First-principles data

Sc6SeS5 (C2/m), (131) surface, ending in Sc over Sc4SeS5 by DFT-r2SCAN -> surface energy 0.62 J m⁻²
tetragonal bismuth copper oxyselenide(100) slab (#129), terminated by BiCuOSe over BiCuOSe by DFT-r2SCAN -> surface energy 0.50 J m⁻²
triclinic Ca(H2PO4)2·H2O(-123) slab (#2), terminated by H over H (out of CaH4O5), O (out of HPO2), H2O (out of CaH4O5), O (out of PO2), PO (out of PO2), H, CaH2O4 (out of CaH4O5), HPO (out of HPO2), HPO2, CaH3O5 (out of CaH4O5) and PO2 by r2SCAN+rVV10 -> surface energy 0.46 J m⁻²
monoclinic TaMnO4(010) slab (#13), terminated by 2 O over Mn by r2SCAN+U -> surface energy 0.82 J m⁻²
hexagonal IrRu3Y2(10-10) slab (#194), terminated by Y2Ru over 2 Ru by DFT-r2SCAN -> surface energy 2.10 J m⁻²
MnGaAl (P42/mmc), (100) surface, ending in half a plane of GaAl over Mn2GaAl by DFT-r2SCAN -> surface energy 1.46 J m⁻²
AsS2 (P-1), (-111) surface, ending in AsS over S by r2SCAN+rVV10 -> surface energy 0.22 J m⁻²
Cr7Al45 (C2/m), (001) surface, ending in half a plane of Al over Al and Al by DFT-r2SCAN -> surface energy 1.40 J m⁻²
Heusler SnNbNi2(111) slab, terminated by half a plane of Sn over Ni by DFT-r2SCAN -> surface energy 1.48 J m⁻²
trigonal Al2Ga2ScLa(10-10) slab (#164), terminated by GaAl over LaSc by DFT-r2SCAN -> surface energy 1.33 J m⁻²
orthorhombic thallium(I) fluoride(100) slab (#57), terminated by Tl over F by r2SCAN+rVV10 -> surface energy 0.18 J m⁻²
monoclinic indium niobate(001) slab (#12), terminated by O over O and InO by DFT-r2SCAN -> surface energy 0.66 J m⁻²
rhombohedral lithium hexafluorobismuthate(10-14) slab (#148), terminated by half a plane of F over half a plane of F and LiBiF2 by DFT-r2SCAN -> surface energy 0.25 J m⁻²
orthorhombic chromium antimony triselenide(001) slab (#62), terminated by Se over Sb by r2SCAN+rVV10 -> surface energy 0.28 J m⁻²
MgTe (F-43m), (110) surface, ending in MgTe over MgTe by r2SCAN+rVV10 -> surface energy 0.47 J m⁻²
MoF3 (R-3c), (01-12) surface, ending in half a plane of F over F and Mo by r2SCAN+U -> surface energy 0.79 J m⁻²
CsCl-type RhIn (Pm-3m), (110) surface, ending in RhIn over RhIn by DFT-r2SCAN -> surface energy 1.18 J m⁻²
tetragonal CuTiSi2(112) slab (#129), terminated by Si over Ti by DFT-r2SCAN -> surface energy 1.77 J m⁻²
cubic MgBa3O(110) slab (#221), terminated by half a plane of Ba over BaMgO by r2SCAN+rVV10 -> surface energy 0.57 J m⁻²
orthorhombic RuTmGe(100) slab (#62), terminated by Tm over Ru by DFT-r2SCAN -> surface energy 1.76 J m⁻²
orthorhombic TiBaOF4(010) slab (#57), terminated by 3 F over Ba by DFT-r2SCAN -> surface energy 0.39 J m⁻²
hexagonal InPdDy(10-10) slab (#189), terminated by half a plane of InPdDy over In by DFT-r2SCAN -> surface energy 1.32 J m⁻²
rock-salt GaTe (Fm-3m), (100) surface, ending in GaTe over GaTe by DFT-r2SCAN -> surface energy 0.23 J m⁻²
AgAu3Zn2 (Cmmm), (100) surface, ending in AgAu3Zn2 over AgAu3Zn2 by DFT-r2SCAN -> surface energy 0.86 J m⁻²
cryolite-type sodium hexafluorovanadate(III), (001)-oriented surface, terminated by Na over F by r2SCAN+U -> surface energy 0.53 J m⁻²
monoclinic MoInO4(001) slab (#14), terminated by O over O and Mo by r2SCAN+U -> surface energy 0.92 J m⁻²
KNa2P3O9 (P-1), (010) surface, ending in half a plane of O over K, half a plane of O and P by DFT-r2SCAN -> surface energy 0.28 J m⁻²
monoclinic UPb2CaO6(010) slab (#14), terminated by O over O by DFT-r2SCAN -> surface energy 0.63 J m⁻²
orthorhombic PdY6Te2(001) slab (#62), terminated by Te over Y and Y by r2SCAN+rVV10 -> surface energy 1.00 J m⁻²
tetragonal Rh2PuSi2(103) slab (#139), terminated by Rh over Si by DFT-r2SCAN -> surface energy 1.65 J m⁻²
V2O(PO4) (I41/amd), (110) surface, ending in half a plane of V2O4 over OP, V2O4 and OP by DFT-r2SCAN -> surface energy 1.69 J m⁻²
hexagonal Sn3Y5(10-11) slab (#193), terminated by Y over Sn by DFT-r2SCAN -> surface energy 1.22 J m⁻²